[HSE06+D3(BJ)] C24H20ClNO2S2 in P-1, triclinic: calculated minimum vertical band gap = 1.314 eV
[GW (G₀W₀@PBEsol)] ordered Mg0.5Cd0.25Zn0.25Te in Cm, monoclinic, uniaxial [001] strain of -1.5%: calculated minimum vertical band gap = 2.270 eV
[HSE] 4H-ZnS in P63mc, +3.6% shear strain between [0001] and [1-100]: calculated minimum vertical band gap = 3.264 eV, strain-induced change in total energy = 2.413 meV atom⁻¹, stress in shear = 1.062 GPa [experiment: unstrained ZnS (4H, P63mc): band gap 3.85 eV]
[GGA-PBEsol] TlIrNbLi in F-43m, cubic, at the lattice parameters of LiNbIrAl: calculated minimum vertical band gap = 1.178 eV
[r2SCAN+D3(BJ)] C2N2Te in Cmce, orthorhombic: calculated minimum vertical band gap = 3.353 eV
[HSE] TiPbAs2O8 in P-3, trigonal, at the lattice parameters of BaTiAs2O8: calculated minimum vertical band gap = 4.488 eV, median of the optical transition energies = 7.903 eV
[HSE] Zn5Cd2S7 in R3m, rhombohedral: calculated minimum vertical band gap = 2.576 eV
[rVV10] C12H10Cl2HgN2O4 in P-1, triclinic: calculated minimum vertical band gap = 2.051 eV
[DD-r2SCANH+SOC] ordered ZnPb2I5.5Br0.5 in Pm, monoclinic: calculated minimum vertical band gap = 2.312 eV
[rev-vdW-DF2] ordered In0.5Al0.5Cl3 in C2, monoclinic, +1.5% strain along [100], no Poisson relaxation: calculated minimum vertical band gap = 3.570 eV
[HSE06+D3] BiSb3S2Se2Te2 in Pm, monoclinic, -3.6% strain along [100], no Poisson relaxation: calculated minimum vertical band gap = 0.626 eV, strain-induced change in total energy = 9.101 meV atom⁻¹, axial stress under uniaxial loading (tensile positive) = -2.889 GPa
[rVV10] orthorhombic CHN (remark: doubtful: it relaxed to a cell whose proportions differ from the given one's by over 8%): calculated minimum vertical band gap = 6.601 eV
[DD-PBE0] CO2 in Pbcn, orthorhombic: calculated minimum vertical band gap = 12.05 eV
[HSE] InZnPO in Pmc21, orthorhombic, uniaxial [100] strain of -1.5% (remark: doubtful): calculated minimum vertical band gap = 0.370 eV
[LDA+U] SrCrF4 in I4/mcm, no spin: calculated minimum vertical band gap = 1.968 eV
[DFT-LDA] Ta2Bi2PbO9 in I4/mmm, tetragonal, at the lattice parameters of BaBi2Ta2O9: calculated minimum vertical band gap = 2.451 eV